LDA run on MoS2, sheet, two layers, parallel, S over a hollow finished: interlayer binding energy of the bilayer = 0.285 J m-2
PBE+D3(BJ) run on BiSbSTe2, 2D form, two layers, turned 180°, Te over Te finished: interlayer binding energy of the bilayer = 0.392 J m-2
PET-OMat-S+D3(BJ) (machine-learned potential) run on GaSe, 2D form, two layers, turned 180°, Se over Se finished: interlayer binding energy of the bilayer = 0.187 J m-2
LDA run on PtSe2, sheet, two layers, parallel, Se over Se finished: interlayer binding energy of the bilayer = 0.098 J m-2
LDA run on MoSTe, sheet, two layers, turned 180°, S over a hollow finished: interlayer binding energy of the bilayer = 0.186 J m-2
PET-OMAD-S+D3(BJ) (machine-learned potential) run on Sb2Se2Te, sheet, two layers, parallel, Se over Se finished: interlayer binding energy of the bilayer = 0.395 J m-2
LDA run on Ga2SeS, 2D form, two layers, parallel, S over Se finished: interlayer binding energy of the bilayer = 0.063 J m-2
PBE+D2 run on BN, sheet, two layers, parallel, N over N finished: interlayer binding energy of the bilayer = 0.289 J m-2